Simulation summary

When the reaction Ta((CH3)3CNH)(NH3)* → Ta((CH3)3CNH)(NH2)* + H* on N-terminated ε-TaN(10-11) is calculated with harmonic transition-state theory on optB88-vdW//rev-vdW-DF2 (remark: the same calculation in rev-vdW-DF2 missed its lab check on barriers; the barrier may be too low, as DFT didn't follow the whole path), the log10 of the forward rate constant in s⁻¹ (200 °C) is 8.3, the log10 of the forward rate constant in s⁻¹ (300 °C) is 9.0, the log10 of the forward rate constant in s⁻¹ (400 °C) is 9.5 and the log10 of the backward rate constant in s⁻¹ (300 °C, per site at unit coverages) is -4.0.

When the gas-phase EI fragmentation GeF3 + e⁻ → [GeF2]⁺ + F + 2e⁻ is calculated with CCSD(T)//ωB97X-D3(BJ) (remark: not checked against measurements), the thermochemical threshold energy at 0 K is 14.46 eV.